First-principles data

[PBEsol+DMFT] Ir2CoZn (R3m), (11-20) surface, 5.4 Å film: largest lasting moment of a d shell in the paramagnet = 1.314 μB, largest instantaneous moment of a d shell = 1.784 μB, mass enhancement of the quasiparticles = 2.675
[DFT-PBEsol] RhCu2In (P4/mmm, #123), Ge atom occupying an In lattice site (Ge_In), 1 in 8: substitution energy = -0.25 eV
[DFT-PBEsol] CaLa2ZrO6 (P21/c, #14), (010) slab, 9.0 Å film: theoretical smallest direct gap = 3.428 eV
[DFT-PBEsol] EuCu3Mn4O12 (Im-3), Bi substituting for Mn, 1 in 8 (remark: not the ground state): lattice constant a = 7.317 Å, mean distance from the doped site to its 6 nearest neighbours = 2.164 Å, change in volume per atom = 5.533 %
[DFT-HSE06] ordered CsCl0.25I0.75 (Cmmm, #65): theoretical widest gap near the Fermi level = 4.809 eV, theoretical gap between filled and empty levels = 4.809 eV
[DFT-HSE06] MgY3Ir3Zn2 (Amm2, #38), (010) slab, 6.1 Å film: theoretical band gap = 0.00 eV
[DFT-r2SCAN] Al7As2Sb5 (Cm): theoretical widest gap near the Fermi level = 0.780 eV, theoretical gap between filled and empty levels = 0.780 eV
[DFT-PBEsol] Ca4Mg (P-421c): volume = 38.0 Å³/atom
[HSE03+SOC] ordered Cs0.4Li0.6I (C2/m, #12), (010) slab, 4.7 Å film: theoretical smallest direct gap = 4.594 eV
[HISS+SOC] CsGaCl3 (P-1, #2), (010) slab, 13.3 Å film: theoretical band gap = 5.57 eV
[DFT-HSE06] La5Ir2O12 (C2/m), neutral O vacancy (site 1 of 4), 38-atom cell (remark: doubtful: the average over energy may be far from the value at the Fermi level itself, and can even change the other way): density of states within about 0.4 eV of the Fermi level = 0.186 states/eV per atom
[DFT-HSE06] GaSiO3 (P-31m), (10-10) surface, 8.1 Å film: theoretical smallest direct gap = 4.570 eV
[r²SCAN+D3(BJ)] La2GeI2 (R-3m, #166), freestanding sheet, 3 layers: cleavage energy = 0.21 J/m2
[DFT-PBEsol] Ba2CaPd3O6 (Fmmm, #69), Ga atom occupying a Pd lattice site (Ga_Pd) (site 2 of 2), 1 in 6: theoretical gap between filled and empty levels = 0.550 eV
[DFT-HSE06] Sr2Zn5Sn3 (P4mm, #99): density of states within about 0.4 eV of the Fermi level = 0.227 states/eV per atom
[DFT-r2SCAN] Cd2Zn5Te7 (P1), Sb substituting for Te (site 7 of 7), 1 in 14: lattice constant a = 4.374 Å, lattice constant b = 7.627 Å, lattice constant c = 13.34 Å, mean distance from the doped site to its 4 nearest neighbours = 2.635 Å, change in volume per atom = -0.276 %